Within r2SCAN, ScRu4Ga3 in Pmmm (remark: the magnetic order is undecided) is found to have a net magnetization of 0.14 μB per atom.
Ti3Nb in Pmmn was studied in r2SCAN, where its net magnetization equals 0.00 μB per atom.
SrAg2SiS4 in I-42m was studied in r2SCAN, where its net magnetization equals 0.00 μB per atom.
Ag2FeSnTe4 in I-42m was studied in r2SCAN, where its net magnetization equals 0.00 μB per atom.
Within PBE0, orthorhombic strontium zirconate in Pnma is found to have a net magnetization of 0.00 μB per atom.
Within r²SCANh, AgZn2InTe4 in I-42m is found to have a net magnetization of 0.00 μB per atom.
Ba2TiSi2O8 in P4bm was studied in r2SCAN, where its net magnetization equals 0.00 μB per atom.
Co7Ge in Cmmm was studied in r2SCAN, where its net magnetization equals 1.51 μB per atom.
Within r2SCAN, Fe6BP in C2 is found to have a net magnetization of 1.81 μB per atom.
NiCo3O6 in P2/m was studied in r2SCAN, where its net magnetization equals 0.10 μB per atom.
TaTe5 in Cmcm was studied in vdW-DF-cx, where its net magnetization equals 0.00 μB per atom.
alpha-B in R-3m was studied in r2SCAN, where its net magnetization equals 0.00 μB per atom.
Ag2Cd in C2/c was studied in r2SCAN, where its net magnetization equals 0.00 μB per atom.
AgCuZnSnTe4 in I-4 was studied in r2SCAN, where its net magnetization equals 0.00 μB per atom.
double perovskite Sr2MnMoO6 in P2_1/c was studied in r²SCAN+U, where its net magnetization equals 0.00 μB per atom.
Within r2SCAN, Y2AsTe in R-3m is found to have a net magnetization of 0.00 μB per atom.
Within r2SCAN, MgPd2Sn2 in P-3m1 is found to have a net magnetization of 0.00 μB per atom.
VNiP in Pnma was studied in r2SCAN, where its net magnetization equals 0.00 μB per atom.
Within r²SCAN+D4, platinum monoboride in R-3m is found to have a net magnetization of 0.00 μB per atom.
Within r2SCAN, Ti2SbO2 in I4/mmm is found to have a net magnetization of 0.00 μB per atom.
YGe2 in Cmmm was studied in r2SCAN, where its net magnetization equals 0.00 μB per atom.
Within HSEsol, CsErCdTe3 in Cmcm (remark: 4f moments left out) is found to have a net magnetization of 0.00 μB per atom.
wurtzite magnesium selenide in P6_3mc was studied in r²SCAN+rVV10, where its net magnetization equals 0.00 μB per atom.
BaY2Se3 in P-3m1 was studied in r2SCAN, where its net magnetization equals 0.00 μB per atom.